When BAs (F-43m) at ambient pressure is measured, the band gap is 1.8 eV (approximate value). When wurtzite boron monoarsenide (P63mc, #186) (pressure: 12 GPa) is calculated with HSE, the theoretical band gap is 1.68 eV.

When ScCu4Cd (F-43m, #216) ((110) biaxial strain, ε = -1.2%) is calculated with r²SCAN, the density is 8.115 g/cm³, the mean distance to the nearest neighbour is 2.583 Å, the shortest distance from Cu to its first shell of neighbours is 2.439 Å, the longest distance from Cu to its first shell of neighbours is 2.499 Å and the strain normal to the (110) plane is 0.951 %.

When Li2GeF6 (lithium hexafluorogermanate) (P-31m, #162) is calculated with GGA-PBEsol, the theoretical band gap is 6.15 eV.

We ran PBEsol+D3(BJ) on Cd2HgZnS4 (Pmm2, #25) (remark: doubtful) and found that its hole mass (harmonic mean over directions) is 0.273 m_e.